Rb2BaMgF6 (P21/c) by DFT (r2SCAN) → E_f -3.54 eV/atom
Ca2Bi10O17 (Cm) by hybrid DFT (HSE06) → calculated electronic band gap 2.91 eV